Simulation summary

When CaLa<sub>7</sub>Sc<sub>8</sub>O<sub>24</sub> in No. 6 is calculated with DFT (r2SCAN), the minimum scandium–oxygen bond distance d<sub>min</sub> is 2.08 Å, the minimum calcium–oxygen bond distance d<sub>min</sub> is 2.36 Å and the minimum lanthanum–oxygen bond distance d<sub>min</sub> is 2.38 Å.
We ran DFT (r2SCAN) on V<sub>2</sub>MoPd in No. 123 and found that its minimum vanadium–molybdenum bond distance d<sub>min</sub> is 2.60 Å and its minimum vanadium–palladium bond distance d<sub>min</sub> is 2.71 Å.
We ran r2SCAN+rVV10 on Cs<sub>5</sub>ThSe<sub>4</sub> in No. 12 and found that its minimum thorium–selenium bond distance d<sub>min</sub> is 2.87 Å and its minimum cesium–selenium bond distance d<sub>min</sub> is 3.38 Å.
When C<sub>26</sub>H<sub>30</sub>N<sub>8</sub>O<sub>6</sub>S<sub>2</sub> in No. 2 is calculated with r2SCAN+rVV10, the minimum hydrogen–nitrogen bond distance d<sub>min</sub> is 1.01 Å, the minimum carbon–hydrogen bond distance d<sub>min</sub> is 1.08 Å, the shortest N–N distance is 1.26 Å, the minimum carbon–nitrogen bond distance d<sub>min</sub> is 1.33 Å, the shortest C–C distance is 1.38 Å and the minimum oxygen–sulfur bond distance d<sub>min</sub> is 1.47 Å.
When NaAuThSe<sub>3</sub> in No. 63 is calculated with r2SCAN+rVV10, the minimum gold–selenium bond distance d<sub>min</sub> is 2.58 Å, the minimum thorium–selenium bond distance d<sub>min</sub> is 2.93 Å and the minimum sodium–selenium bond distance d<sub>min</sub> is 3.10 Å.
When ScZr<sub>2</sub>Zn<sub>5</sub> in No. 139 is calculated with DFT (r2SCAN), the minimum scandium–zinc bond distance d<sub>min</sub> is 2.73 Å, the shortest Zn–Zn distance is 2.73 Å and the minimum zirconium–zinc bond distance d<sub>min</sub> is 2.81 Å.
When TmNiGa in No. 62 is calculated with DFT (r2SCAN), the minimum nickel–gallium bond distance d<sub>min</sub> is 2.46 Å and the minimum thulium–nickel bond distance d<sub>min</sub> is 2.78 Å.
When ZrMo<sub>2</sub> in No. 194 is calculated with DFT (r2SCAN), the shortest Mo–Mo distance is 2.67 Å and the minimum zirconium–molybdenum bond distance d<sub>min</sub> is 3.08 Å.
We ran DFT (r2SCAN) on Na<sub>4</sub>P<sub>2</sub>O<sub>7</sub> in No. 19 and found that its minimum phosphorus–oxygen bond distance d<sub>min</sub> is 1.52 Å and its minimum sodium–oxygen bond distance d<sub>min</sub> is 2.27 Å.
When Ac2WMoN6 in P4mm is calculated with DFT (r2SCAN), the minimum molybdenum–nitrogen bond distance d<sub>min</sub> is 1.77 Å, the minimum tungsten–nitrogen bond distance d<sub>min</sub> is 1.81 Å and the minimum actinium–nitrogen bond distance d<sub>min</sub> is 2.69 Å.
We ran DFT (r2SCAN) on YRh<sub>2</sub>Si in No. 194 and found that its minimum rhodium–silicon bond distance d<sub>min</sub> is 2.39 Å, its minimum yttrium–rhodium bond distance d<sub>min</sub> is 2.99 Å and its minimum yttrium–silicon bond distance d<sub>min</sub> is 3.18 Å.
We ran r2SCAN+rVV10 on CsTlThTe3 in P21/m and found that its minimum thorium–tellurium bond distance d<sub>min</sub> is 3.02 Å, its minimum thallium–tellurium bond distance d<sub>min</sub> is 3.14 Å and its minimum cesium–tellurium bond distance d<sub>min</sub> is 3.80 Å.
We ran DFT (r2SCAN) on Ti3Ta2Nb2 in C2/m and found that its shortest Nb–Nb distance is 2.77 Å, its minimum tantalum–niobium bond distance d<sub>min</sub> is 2.81 Å and its shortest Ti–Ti distance is 2.85 Å.
When Ho2Cu2O5 in Pna21 is calculated with DFT (r2SCAN), the minimum copper–oxygen bond distance d<sub>min</sub> is 1.92 Å and the minimum holmium–oxygen bond distance d<sub>min</sub> is 2.20 Å.
When Ba<sub>2</sub>Pd<sub>2</sub>Sn in No. 71 is calculated with DFT (r2SCAN), the minimum palladium–tin bond distance d<sub>min</sub> is 2.80 Å and the minimum barium–palladium bond distance d<sub>min</sub> is 3.38 Å.
We ran r2SCAN+U on Co2Te3O7(SeO3) in Pnma and found that its minimum selenium–oxygen bond distance d<sub>min</sub> is 1.72 Å, its minimum tellurium–oxygen bond distance d<sub>min</sub> is 1.87 Å and its minimum cobalt–oxygen bond distance d<sub>min</sub> is 2.03 Å.
We ran DFT (r2SCAN) on Mg<sub>2</sub>Ag<sub>4</sub>Zn<sub>5</sub> in No. 69 and found that its shortest Zn–Zn distance is 2.50 Å, its minimum silver–zinc bond distance d<sub>min</sub> is 2.62 Å and its minimum magnesium–silver bond distance d<sub>min</sub> is 2.91 Å.
When CaAsO<sub>3</sub> in No. 2 is calculated with DFT (r2SCAN), the minimum arsenic–oxygen bond distance d<sub>min</sub> is 1.67 Å and the minimum calcium–oxygen bond distance d<sub>min</sub> is 2.27 Å.
When Na<sub>4</sub>SnTe<sub>4</sub> in No. 19 is calculated with r2SCAN+rVV10, the minimum tin–tellurium bond distance d<sub>min</sub> is 2.76 Å and the minimum sodium–tellurium bond distance d<sub>min</sub> is 3.07 Å.
We ran r2SCAN+rVV10 on UTe2Cl in Cmcm and found that its shortest Te–Te distance is 2.80 Å and its minimum uranium–chlorine bond distance d<sub>min</sub> is 2.89 Å.
We ran DFT (r2SCAN) on SrPd<sub>2</sub>Sn<sub>2</sub> in No. 139 and found that its minimum palladium–tin bond distance d<sub>min</sub> is 2.65 Å and its minimum strontium–palladium bond distance d<sub>min</sub> is 3.58 Å.
When Zr<sub>6</sub>GeP<sub>2</sub> in No. 189 is calculated with DFT (r2SCAN), the minimum zirconium–germanium bond distance d<sub>min</sub> is 2.68 Å and the minimum zirconium–phosphorus bond distance d<sub>min</sub> is 2.71 Å.
We ran DFT (r2SCAN) on MgPdAl in No. 57 and found that its minimum palladium–aluminum bond distance d<sub>min</sub> is 2.52 Å and its minimum magnesium–palladium bond distance d<sub>min</sub> is 2.78 Å.
When HfZrCu<sub>4</sub>Al<sub>2</sub> in No. 187 is calculated with DFT (r2SCAN), the minimum copper–aluminum bond distance d<sub>min</sub> is 2.51 Å, the minimum hafnium–copper bond distance d<sub>min</sub> is 2.68 Å and the minimum zirconium–copper bond distance d<sub>min</sub> is 2.71 Å.